Formula, Space group, System, Method, Remark, Result, expt.
hexagonal cadmium telluride, -, -, r2SCAN+rVV10, -, highest phonon frequency 167 cm-1; highest longitudinal phonon frequency at gamma 167 cm-1; mean phonon frequency 101 cm-1; Debye temperature of the mean phonon frequency 193 K; widest phonon gap 0 cm-1; zero point energy 18.7 meV/atom, "CdTe (F-43m): zone-centre LO phonon = 21.2 meV (300 K), Debye temperature = 158 K"
Ba2Hf7O16, R-3, at 300 K, r²SCAN, -, lattice thermal conductivity within one 100 nm grain (a) 3.0 W/(m K); lattice thermal conductivity within one 100 nm grain (b) 3.0 W/(m K); lattice thermal conductivity within one 100 nm grain (c) 3.8 W/(m K), -
MgBr2·2H2O, C2/m, -, r2SCAN+rVV10, -, highest phonon frequency 3645 cm-1; highest longitudinal phonon frequency at gamma 3645 cm-1; mean phonon frequency 851 cm-1; Debye temperature of the mean phonon frequency 1633 K; widest phonon gap 1880 cm-1; zero point energy 158.3 meV/atom, -
SrSnTa2O7, I-4m2, -, r²SCAN, signs depend on the cell's orientation, second-harmonic coefficient (d31) -2.74 pm/V, -